{"formula": "reaction AlH2(dmap)* → AlH(dmap)* + H* on Al/Ni-terminated NiAl(110)", "case": "dmap: 1-dimethylamino-2-propoxide", "xc": "harmonic transition-state theory on r2SCAN+rVV10//rev-vdW-DF2", "remark": "the same calculation in rev-vdW-DF2 missed its lab check on barriers", "log10 k_fwd (s⁻¹) at 200 °C": 13.0, "log10 k_fwd (s⁻¹) at 300 °C": 13.1, "log10 k_fwd (s⁻¹) at 400 °C": 13.1, "base-10 logarithm of the per-site reverse rate constant in s⁻¹ at 300 °C and unit coverages": 10.7, "log10 of the reactive sticking coefficient at 300 °C": 0.0}
{"formula": "hydroxylated α-Al2O3(0001) termination with 15.3 μ-OH/nm²", "case": "C atom (bonded to H, 2 C and Mg; one of 5 alike) of intact adsorbed MgCp2, adsorbate coverage of 0.73 per nm²", "xc": "PBEsol ΔSCF on r2SCAN+rVV10 geometries", "remark": "its lab check passed, but had no case like this; partly dissociated, with a bond stretched by over 18%", "C 1s binding energy (referenced to the vacuum level of the adsorbate-free surface, calibrated to one measured line) [eV]": 287.92}
{"formula": "gaseous Al(OiPr)2⁻", "case": "singlet, anion of: diisopropoxoaluminium", "xc": "ωB97X-D3(BJ)", "Hirshfeld charge on Al [e]": -0.10, "least positive Hirshfeld charge on one isopropoxo ligand [e]": -0.45, "most positive Hirshfeld charge on one isopropoxo ligand [e]": -0.44}
{"formula": "H interstitial in amorphous In-Ga-Zn-O (In:Ga:Zn = 1:1:4)", "case": "mean across sites", "xc": "DD-PBE0 + transition-state theory with r2SCAN prefactors", "remark": "a learned potential made the glass; not checked against measurements", "log10 of the proton hop rate (s⁻¹) to another O, lowest-barrier hop, charge state +1, 100 °C": 5.6, "log10 of the proton hop rate (s⁻¹) to another O, lowest-barrier hop, charge state +1, 250 °C": 7.8, "log10 of the proton hop rate (s⁻¹) to another O, lowest-barrier hop, charge state +1, 400 °C": 9.0}
{"formula": "aqueous cleavage of the Si-O bond of Si(CH3)3-OSi(OH)3 (a cluster model of a silylated oxide or low-k film) by water (helped by H3PO4)", "case": "3 additional explicit water molecules, 1 M etchant, direct pathway without adduct formation", "xc": "PBE0-D3(BJ)/SMD//B3LYP-D4", "remark": "this method missed its lab check", "G_rel of the reactant complex (RC) at 25 °C, with the infinitely separated reactants set to zero [kJ mol⁻¹]": 21.7, "free energy of activation (ΔG‡) measured from the separate reactants for replacing one Si-O bond by a new Si-O bond with 2 hydrogen transfers at 25 °C [kJ mol⁻¹]": 99.3, "free energy of the product complex with respect to the isolated reactants at 25 °C [kJ mol⁻¹]": 13.7}
{"formula": "SiHCl on Si-terminated TiSi(210) (b < c < a setting)", "xc": "rev-vdW-DF2", "remark": "this method missed its lab check", "E_form (ref. SiH4(g), HCl(g), H2(g)) [eV]": -1.63}
{"formula": "alpha-quartz SiO2", "sg": "P3221", "case": "interstitial H next to interstitial O, in its lowest form at each charge", "xc": "r2SCAN meta-GGA", "remark": "the supercell may bias an open shell's anisotropy; not checked against measurements", "minimum principal component of the elastic dipole tensor for q = 0 (positive = expansive) [eV]": 2.2, "median of the three elastic dipole tensor eigenvalues for the defect with charge 0 (positive when the crystal tends to expand) [eV]": 4.8, "largest principal value of the elastic dipole tensor in charge state 0 (positive for lattice expansion) [eV]": 6.1}
{"formula": "surface reaction CCH2CH2C* + O* ⟶ CCH2CHC* + OH* on the Ru(0001) slab", "xc": "rev-vdW-DF2", "C–H distance in the transition state, breaking bond [Å]": 1.42, "r(H···O) of the newly forming bond in the transition structure [Å]": 1.33, "magnitude of the imaginary frequency at the transition state in the rigid-slab approximation [cm^-1]": 1551, "q_ads(TS), net Bader charge [e]": -1.52, "ZPE difference between transition state and initial state [eV]": -0.15}
{"formula": "Mo", "sg": "Im-3m", "case": "In migration by the vacancy mechanism, path: the lowest for long-range travel, on Mo's site, paired with a vacancy of Mo", "xc": "GGA-PBEsol", "remark": "this method missed its lab check", "lowest principal component of the activation elastic dipole tensor, transition state minus the orientation average of the ground state (positive if the crystal expands) [eV]": -3.6, "middle eigenvalue of ΔP = P_saddle − ⟨P_ground state⟩, with ⟨ ⟩ the average over orientations (positive for lattice expansion) [eV]": 0.4, "maximum eigenvalue of the elastic dipole difference P_saddle − ⟨Pgs⟩, with ⟨ ⟩ the average over orientations (positive = expansive) [eV]": 4.0}
{"formula": "surface dissociation step NH2* + * → NH* + H* on Ni/Si-terminated NiSi(111)", "xc": "rev-vdW-DF2", "N–H distance in the transition state, breaking bond [Å]": 1.45, "magnitude of the imaginary frequency at the transition state in the rigid-slab approximation [cm^-1]": 1445, "q_ads(TS), net Bader charge [e]": -1.27, "ZPE difference between transition state and initial state [eV]": -0.13}
{"formula": "low-density a-InGaZnO4 model with ρ = 5.24 g·cm⁻³", "case": "Zn atom (bonded to 3 O and 1 H; to 4 O without the defect; 2.00 Å from the defect) at an O vacancy holding one H (charge -1; as H on metal; the missing O was bonded to 2 Ga and 1 Zn; nearest metals Ga at 1.8 Å, Zn at 2.0 Å, Ga at 2.8 Å, Zn at 3.1 Å and Zn at 3.6 Å)", "xc": "r2SCAN meta-GGA", "remark": "not checked against measurements; a learned potential made the glass; it may ionize in a larger cell; metals trap two of the electrons, and in HSE06 such forms are almost never as stable as charge +1; without the cell's charged background, about 0.2 eV higher per unit of positive charge; with the core hole its sign may differ", "initial-state Zn 1s core-level binding energy shift relative to the Zn average in the defect-free film [eV]": 0.30, "initial-state contribution to the Zn 1s binding energy shift, referenced to the same atom with no defect present [eV]": 0.43}
{"formula": "AlN(10-10) with coadsorbed NH2 and H, one on each first-layer Al and N atom, respectively", "case": "surface N atom (bonded to 3 Al, and to Al of the adsorbate; 1.7 Å below the adsorbate-free surface's top heavy atom) beside the adsorbed product of the step N-AlMe(OiPr)* + NH3 → N-Al(NH2)(OiPr)* + CH4 (earlier: AlMe2(OiPr) monomer binds at N-H and loses Me as CH4), adsorbate coverage of 1.08 per nm²", "xc": "r2SCAN on r2SCAN+rVV10 geometries", "remark": "the product may have lower forms", "Bader effective charge of nitrogen in the ground state [e]": -2.40, "Bader charge on core-ionised N, counting the hole's positive charge [e]": -1.77}
{"formula": "clean molybdenum (110) versus OH-terminated amorphous SiO2 (4.1 OH/nm²)", "case": "initial uptake of Mo(C6H6)2 after the inhibitor bis(dimethylamino)dimethylsilane (100 Pa; a full layer wherever it stays), at 10 Pa precursor", "xc": "transition-state theory on optB88-vdW//r2SCAN+rVV10 (no better than guessing on published processes)", "remark": "r2SCAN+rVV10 missed its lab check on sticking probabilities; first steps on ideal surfaces, not a film's selectivity; one patch of a glass that a learned potential made; the limits are for a further step that takes 1 s or no time; the slab has a lower form; this approach missed its lab check on selectivity; uptake on Mo(110) may be too high; uptake on SiO2 is rough", "minimum log10 ratio of the uptake rate on Mo(110) to that on SiO2 at 150 °C": 3.8, "upper limit of log10 of the uptake rate on Mo(110) over that on SiO2 at 150 °C": 5.5}
{"formula": "a free-standing (101) film of 8 cation layers cut from polar orthorhombic (Pca21) ZrO2", "case": "polar axis c, with 4 H2O taken up on each face and 1 × (H⁺ taken off on the positive face and H⁺ added on the negative face) per 37 Å² cell", "xc": "r2SCAN+rVV10", "remark": "not checked against measurements; some molecules are loosely bound and turn easily; sensitive to the arrangement of H; the k-mesh can miss a band edge", "depth of the bulk conduction band minimum below the vacuum level of the positive polar face [eV]": 2.02, "χ (bulk CBM, P⁻ surface) [eV]": 0.73}
{"formula": "amorphous Al2SiO5", "case": "one He atom", "xc": "r2SCAN+rVV10", "remark": "not checked against measurements; a learned potential made the glass; in some cells counted from a lower form of the glass", "median lowest-site insertion energy E_ins (5 cells, free-gas reference, negative = bound) [eV]": 0.02, "median solution energy over 5 cells with zero-point correction (most favourable site in each, relative to the free gas, negative if bound) [eV]": 0.05}
{"formula": "dissociation of adsorbed H2O into OH* and H* on Si-terminated NiSi2(111)", "xc": "optB88-vdW//rev-vdW-DF2", "remark": "not checked against measurements", "reaction energy at infinite separation of the adsorbed species [eV]": -1.26}